Simulation summary

tetragonal Cu5 Pd2 Pt1 (space group I4/mmm, #139) by r2SCAN → interband ε2 (3 eV) 10, interband ε2 (5 eV) 5.2
trigonal Ag1 Np1 O6 Rh1 (space group P-31c, #163) by r2SCAN → nearest neighbours (Rh–O) 1.99 Å, nearest neighbours (Np–O) 2.06 Å, nearest neighbours (Ag–O) 2.27 Å
tetragonal Cr1 O4 Ru1 (space group I4_1md, #109) by r2SCAN+U → colour CIELAB (L*) 56, colour CIELAB (a*) 7, colour CIELAB (b*) 4, colour CIELAB (C*) 8
tetragonal Fe1 Ir9 Rh2 (space group P4/mmm, #123) by r2SCAN → net moment 0.00 μB/atom
TlSc2I6 (space group C2/m) by r2SCAN+rVV10 → band centre from the valence band top (filled shells, I 5p) -3.79 eV
monoclinic Os1 P1 S1 (space group P2_1/c, #14) by r2SCAN → electron mass (at 5° from the normal to the bc plane) 0.57 m_e, electron mass (along b) 1.7 m_e, electron mass (at 5° from c) 2.6 m_e
orthorhombic Ge5 La12 Sn1 (space group Immm, #71) by r2SCAN → nearest neighbours (Ge–Ge) 2.54 Å, nearest neighbours (La–Ge) 3.08 Å, nearest neighbours (La–Sn) 3.48 Å
Sc4AgZn2Ga (space group R-3m) by r2SCAN → mean Bader charge (Sc) 1.47 e, mean Bader charge (Ag) -1.65 e, mean Bader charge (Zn) -1.25 e, mean Bader charge (Ga) -1.72 e
cubic Au1 In7 (space group Fm-3m, #225) by r2SCAN → interband ε2 (0.5 eV) 143, interband ε2 (0.75 eV) 76, interband ε2 (1 eV) 44, interband ε2 (1.25 eV) 33, interband ε2 (1.5 eV) 34, interband ε2 (2 eV) 16
Rb3PaNp2Te6 (space group C2/m) by r2SCAN+rVV10 → states at Fermi level with spin-orbit coupling 0.50 per eV per atom
orthorhombic F4 Mg1 Ra1 (space group Cmc2_1, #36) by r2SCAN → mean Bader basin volume (Ra) 26.4 Å³, mean Bader basin volume (Mg) 4.5 Å³, mean Bader basin volume (F) 14.6 Å³
cubic Ho1 Pt1 Sb1 (space group F-43m, #216) by r2SCAN → electrons per atom (filled shells, Ho 5d) 2.2, band centre from the valence band top (filled shells, Ho 5d) -3.14 eV, electrons per atom (filled shells, Pt 5d) 9.0, band centre from the valence band top (filled shells, Pt 5d) -3.92 eV, electrons per atom (filled shells, Sb 5s) 1.5, band centre from the valence band top (filled shells, Sb 5s) -10.24 eV
Sr6BiSe4 (space group Cmcm) by r2SCAN+rVV10 → mean Bader basin volume (Sr) 21.6 Å³, mean Bader basin volume (Bi) 62.8 Å³, mean Bader basin volume (Se) 41.9 Å³
cubic Co1 Mn1 Ni1 Sb1 (space group F-43m, #216) by r2SCAN → absorption of a small sphere in water (400 to 700 nm) 12 μm²/μm³, absorption of a small sphere in water (700 to 1350 nm) 7.0 μm²/μm³
orthorhombic Sn1 Y6 Zn5 (space group Immm, #71) by r2SCAN → unscreened plasma energy of free electrons 2.95 eV, least unscreened plasma energy over polarisations 2.62 eV, lowest plasmon 12.89 eV, sunlight absorbed by an opaque piece 46 %, daylight through a 10 nm film 23 %, width of hyperbolic range 0.00 eV
tetragonal Ag2 Sn1 Zn2 (space group P4/mbm, #127) by r2SCAN → states at Fermi level with spin-orbit coupling 0.32 per eV per atom